DFT results

DFT-PBEsol gives AlO₄W (space group No. 12) an onset of strong absorption (10 per μm) of 3.169 eV, a refractive index at 589 nm of 2.828, an extinction coefficient at 589 nm of 0.022 and a refractive index at 193 nm of 1.666.
DFT-PBEsol gives Cu₂MnPt₂ (space group No. 166) (remark: not the ground state) a magnetic moment of 0.72 μB/atom.
DFT (r2SCAN) gives Ag₄CaMg₂Sr (space group No. 25) (+1.2% biaxial strain in the (010) plane) a lattice constant a of 4.810 Å, a lattice constant b of 7.056 Å, a lattice constant c of 5.842 Å, a density of 5.091 g/cm³, a mean distance to the nearest neighbour of 2.911 Å and a shortest distance from Ca to its first shell of neighbours of 3.176 Å.
PET-OMAD-S (machine-learned potential) gives La₃Pd₈Zr₃ (space group No. 146) a formation energy of -0.70 eV/atom.